{"compound": "monoclinic Al2NP(010) surface", "space_group": "Cm", "system": "thickness t = 5.2 Å", "method": "r²SCAN", "electron affinity [eV]": 4.15}
{"compound": "tetragonal Ca2Ir4Ga3Al", "space_group": "P-4m2", "system": "substitutional In impurity at the Ga site (In_Ga) (4-fold site), 1 out of 12", "method": "r²SCAN", "lattice constant a [Å]": 4.226, "lattice constant c [Å]": 10.24, "mean distance from the doped site to its 4 nearest neighbours [Å]": 2.636, "change in volume per atom [%]": 1.019}
{"compound": "tetragonal Ag8As", "space_group": "I4/mmm", "method": "MACE-MPA-0 (machine-learned potential)", "elastic constant C44 [GPa]": 35.04, "Poisson's ratio (Hill average)": 0.375, "longitudinal speed of sound in a polycrystal [km/s]": 3.417, "transverse speed of sound in a polycrystal [km/s]": 1.529, "elastic Debye temperature [K]": 195.6}
{"compound": "tetragonal magnesium boronitride (Mg3BN3)", "space_group": "P4/mmm", "system": "substitutional Li impurity at the Mg site (Li_Mg) (4-fold site), 1 out of 24", "method": "r²SCAN+rVV10", "remark": "doubtful", "substitution energy [eV]": 1.69}
{"compound": "orthorhombic BaZn2Sb2(010) surface", "space_group": "Pnma", "system": "thickness t = 4.5 Å", "method": "HSE", "electron affinity [eV]": 2.79}
{"compound": "monoclinic ZnHgSSe", "space_group": "Cc", "method": "r²SCAN", "calculated band gap [eV]": 0.77}
{"compound": "Ga5PSb4", "space_group": "Imm2", "system": "(010) surface, 10.6 Å film", "method": "GGA-PBEsol", "electron affinity [eV]": 4.12}
{"compound": "tetragonal CsAlTe2(100) surface", "space_group": "I4/mcm", "system": "thickness t = 13.4 Å", "method": "PET-OMAD-S (machine-learned potential)", "surface energy [J/m²]": 0.15}